Calculated properties

Ru(0001), with a quarter layer of O in hcp hollows (2×2), surface Ru atom (bonded to H and 9 Ru, and to Si of the adsorbate; 1.1 Å below the adsorbate-free surface's top heavy atom) beside reacted SiH2I2 (split into HISi (on O and Ru), H (on Ru) and I (on Ru)), coverage 0.99 per nm²; r2SCAN+rVV10 (remark: other products may be lower); Ru-H bond distance 1.81 angstrom; smallest bond length d(Ru–Ru) 2.61 angstrom; upper end of the Ru–Ru bond-length range 2.77 angstrom; Ru–Si(ads) bond length 2.38 angstrom